Calculations on NbWMo2Si2Ge6 (Imm2, #44) with LDA yield a formation energy of -0.3 eV per atom.
With r2SCAN, we obtain for Ca2MgInO (P4/mmm) a volume of 21 Å³ per atom.
Calculations on a sheet of WMoS4 (Cm) (2 layers) with PET-OMat-S+D3(BJ) (machine-learned potential) yield a cleavage energy of 0.5 J/m².
Calculations on InAl2P3 (Cc, #9) with HSE06 yield a shear modulus (Hill average) of 45.72 GPa, a Young's modulus (Hill average) of 116.0 GPa, a Poisson's ratio (Hill average) of 0.269, a Vickers hardness (empirical estimate) of 6.903 GPa, a longitudinal speed of sound in a polycrystal of 6.624 km/s and a transverse speed of sound in a polycrystal of 3.726 km/s.
With AM05, we obtain for Mg3SeS2 (Pm, #6) a mean electron effective mass of 0.24 electron masses.
With rev-vdW-DF2, we obtain for neutral antisite Ti on the Hf sublattice in Hf2TiSi2 (P4/mbm, #127) (30-atom cell) a density of states within about 0.4 eV of the Fermi level of 0.806 states/eV per atom.
With r2SCAN+D3(BJ), we obtain for Al2In2AsSb3 (C2) (remark: doubtful: it includes the strain energy of another functional's geometry) a formation energy of -0.3 eV per atom.
With PBEsol, we obtain for Co7NiSiGe3 (Pm) a lattice constant a of 4.923 Å, a lattice constant b of 3.741 Å and a lattice constant c of 7.112 Å.
Calculations on a neutral Zr self-interstitial in ZrPS (C2/m, #12) (30-atom cell) with PBEsol yield a density of states within about 0.4 eV of the Fermi level of 0.245 states/eV per atom.
Calculations on Cd substituting for Ge (site 1 of 2) in GeS2 (Fdd2) (1 in 12) with PET-MAD-S 1.6 (machine-learned potential) yield a substitution energy of 1.3 eV.
With HSE06, we obtain for the (11-20) CsTlO2 surface (R-3m, #166) (7.1 Å film) an electron affinity of 1.9 eV.
With PBEsol, we obtain for Al on the Ge site (next to 2 Ge and 2 Si) in Sn2Ge3Si7 (Cm, #8) (1 in 9) a substitution energy of 0.4 eV.